compound	symmetry	functional	remark	result
AlPS3Se	P1	mBJ	doubtful	hole conductivity effective mass (directional harmonic mean) 1.329 m₀
Fr2NaGaCl5F	I4mm	r²SCAN	-	hole conductivity effective mass (directional harmonic mean) 1.482 m₀; maximum zone-centre vibrational frequency of the computational cell 452.3 1/cm
monoclinic Ag2CaCl4	C2/m	PBEsol	-	hole conductivity effective mass (directional harmonic mean) 1.075 m₀; polycrystalline shear modulus in the Voigt-Reuss-Hill approximation 7.11 GPa; Hill Young's modulus EH 19.33 GPa; Poisson's ratio (Hill) 0.360; vL (polycrystal) 2.939 km s⁻¹
monoclinic Li3AlGa2O6	C2/m	r²SCAN	-	hole conductivity effective mass (directional harmonic mean) 1.659 m₀; polycrystalline shear modulus in the Voigt-Reuss-Hill approximation 94.42 GPa; Hill Young's modulus EH 232.9 GPa; Poisson's ratio (Hill) 0.234; vL (polycrystal) 7.690 km s⁻¹
Ag2ZrCl6	R-3	MGGAC	doubtful	hole conductivity effective mass (directional harmonic mean) 2.648 m₀
LaCoPoO6	P312	PBEsol	doubtful	hole conductivity effective mass (directional harmonic mean) 2.705 m₀
BaSrZr2O6	Imm2	MS2	doubtful	hole conductivity effective mass (directional harmonic mean) 2.344 m₀
cubic LiTiRhPb	F-43m	r²SCAN	-	hole conductivity effective mass (directional harmonic mean) 0.839 m₀
rhombohedral Mg6ZnO7	R-3m	r²SCAN	-	hole conductivity effective mass (directional harmonic mean) 1.647 m₀
monoclinic Al2SiGeTe6	Cm	r²SCAN	-	hole conductivity effective mass (directional harmonic mean) 0.363 m₀
orthorhombic LiAgSe	Cmme	PBEsol	-	hole conductivity effective mass (directional harmonic mean) 0.451 m₀; polycrystalline shear modulus in the Voigt-Reuss-Hill approximation 6.46 GPa; Hill Young's modulus EH 18.25 GPa; Poisson's ratio (Hill) 0.412; vL (polycrystal) 2.917 km s⁻¹
tetragonal Rb3KPo2	P-4m2	PBEsol+SOC	doubtful	hole conductivity effective mass (directional harmonic mean) 1.789 m₀
orthorhombic InGa2P2As	Imm2	r²SCAN	-	hole conductivity effective mass (directional harmonic mean) 0.187 m₀
LiAcPb2Se4	I4/mmm	PBEsol	-	hole conductivity effective mass (directional harmonic mean) 0.112 m₀; polycrystalline shear modulus in the Voigt-Reuss-Hill approximation 24.47 GPa; Hill Young's modulus EH 62.90 GPa; elastic constant C11 129.6 GPa; elastic constant C12 14.44 GPa
tetragonal NaMgTlF4	I4mm	r²SCAN	-	hole conductivity effective mass (directional harmonic mean) 1.042 m₀
BaPbHfZrO6	Cm	PBEsol	-	hole conductivity effective mass (directional harmonic mean) 1.156 m₀; maximum zone-centre vibrational frequency of the computational cell 797.1 1/cm; ΔH_mix relative to BaPbHf2O6 (Imm2) and BaPbZr2O6 (Imm2) -0.034 meV atom⁻¹
CdSnO3	R3c	r²SCAN	-	hole conductivity effective mass (directional harmonic mean) 2.173 m₀
Be4IrAl	F-43m	PBEsol	-	hole conductivity effective mass (directional harmonic mean) 0.285 m₀; polycrystalline shear modulus in the Voigt-Reuss-Hill approximation 174.8 GPa; Hill Young's modulus EH 401.3 GPa; elastic constant C11 435.2 GPa; elastic constant C12 67.27 GPa
orthorhombic ZrSi3C4	Amm2	MVS	-	hole conductivity effective mass (directional harmonic mean) 1.271 m₀
monoclinic YAgPb2S4	P2/m	HSE06	doubtful	hole conductivity effective mass (directional harmonic mean) 0.440 m₀
Gd3Cu2AgO6	C2/m	PBEsol+SOC	-	hole conductivity effective mass (directional harmonic mean) 1.450 m₀; largest on-site spin moment 6.718 μ_B; magnitude of the largest atomic orbital magnetic moment 0.020 μ_B
monoclinic TlPF4	C2	r²SCAN	doubtful	hole conductivity effective mass (directional harmonic mean) 3.241 m₀
orthorhombic InAl3P2SbAs	Amm2	r²SCAN	-	hole conductivity effective mass (directional harmonic mean) 0.224 m₀; maximum zone-centre vibrational frequency of the computational cell 387.3 1/cm; ΔH_mix relative to InAl3P2As2 (Amm2) and InAl3P2Sb2 (Amm2) 32.57 meV atom⁻¹
tetragonal ZnAlBTe4	I-4	PBEsol	doubtful	hole conductivity effective mass (directional harmonic mean) 0.659 m₀